First-principles data

r²SCAN0 run on Sc5Ga3N8 (No. 166) finished: computed smallest valence-to-conduction band gap at the same k-point = 3.802 eV
DFT-HSE06 run on NaPN2 (No. 122), in the CuPN2 lattice finished: computed smallest valence-to-conduction band gap at the same k-point = 5.974 eV
evGW0@PBEsol run on LiYF4 (P4/mmm) finished: computed smallest valence-to-conduction band gap at the same k-point = 11.52 eV; vs experiment: LiYF4 (I41/a): optical gap = 10.7 eV (single crystal, reflection spectra)
DFT-HSE06 run on Rb2LiYF6 (Fm-3m) finished: computed smallest valence-to-conduction band gap at the same k-point = 9.350 eV
DFT-HSE06 run on CoBr3 (No. 12), in the RhBr3 lattice finished: computed smallest valence-to-conduction band gap at the same k-point = 2.695 eV
DFT-HSE06 run on NaAuCdSiS2Se2 (No. 1), in the NaAgCdSiS2Se2 lattice finished: computed smallest valence-to-conduction band gap at the same k-point = 2.649 eV
TPSS run on NaIrS2 (No. 194) finished: computed smallest valence-to-conduction band gap at the same k-point = 1.077 eV
DFT (LDA) run on In2GaP3 (No. 156), -1.5% (0001) biaxial strain finished: computed smallest valence-to-conduction band gap at the same k-point = 0.552 eV